Simulation summary

1. C20H10Br2N2 (space group C2/c, No. 15): r2SCAN+rVV10 modulus of the bromine nuclear quadrupole coupling e²Qq/h 582 MHz, position of the highest-frequency peak in the bromine NQR spectrum 292 MHz
2. Hf2Ti3Bi2 (space group C2/m): r2SCAN modulus of the bismuth nuclear quadrupole coupling e²Qq/h 239 MHz, position of the highest-frequency peak in the bismuth NQR spectrum 39.2 MHz
3. La2Ru2Ga2B (space group C2/m, No. 12): r2SCAN modulus of the ruthenium nuclear quadrupole coupling e²Qq/h 73.6 MHz, position of the highest-frequency peak in the ruthenium NQR spectrum 21.8 MHz, main component Vzz of the EFG tensor at Ga -6.35 ×10²¹ V/m², asymmetry parameter of the electric field gradient at Ga 0.94, modulus of the gallium nuclear quadrupole coupling e²Qq/h 26.2 MHz, position of the highest-frequency peak in the gallium NQR spectrum 14.9 MHz
4. RuAsO4 (space group I4_1md, No. 109): r2SCAN modulus of the arsenic nuclear quadrupole coupling e²Qq/h 53.2 MHz, position of the highest-frequency peak in the arsenic NQR spectrum 27.6 MHz
5. MnIn2TeO8 (space group Cmmm, No. 65): r2SCAN+U modulus of the indium nuclear quadrupole coupling e²Qq/h 210 MHz, position of the highest-frequency peak in the indium NQR spectrum 35.0 MHz, main component Vzz of the EFG tensor at Te 5.96 ×10²¹ V/m², asymmetry parameter of the electric field gradient at Te 0.00
6. GeVTe6 (space group C2/m, No. 12): r2SCAN+rVV10 modulus of the vanadium nuclear quadrupole coupling e²Qq/h 3.09 MHz, position of the highest-frequency peak in the vanadium NQR spectrum 0.651 MHz
7. Ba2Zn2Sn (space group Cmmm, No. 65): r2SCAN modulus of the zinc nuclear quadrupole coupling e²Qq/h 16.9 MHz, position of the highest-frequency peak in the zinc NQR spectrum 4.76 MHz, main component Vzz of the EFG tensor at Sn -18.8 ×10²¹ V/m², asymmetry parameter of the electric field gradient at Sn 0.35
8. RbAl(SeO4)2 (space group P-3m1): r2SCAN modulus of the aluminum nuclear quadrupole coupling e²Qq/h 0.987 MHz, position of the highest-frequency peak in the aluminum NQR spectrum 0.296 MHz, main component Vzz of the EFG tensor at Se -9.16 ×10²¹ V/m², asymmetry parameter of the electric field gradient at Se 0.00